First-principles data

crystal; system; theory; remark; ΔE_uptake of the ligand [eV]
La2O3(0001) (hexagonal, bare surface); reaction LaCl3(py)* + pyridine(g) → LaCl3(py)2* (py = pyridine) at a top La atom (originally bonded to 6 O), simulation cell with a 1.20 nm² cross-section parallel to the surface; ωB97M-V//r²SCAN+rVV10; "not checked against measurements; a state may be metastable"; -0.15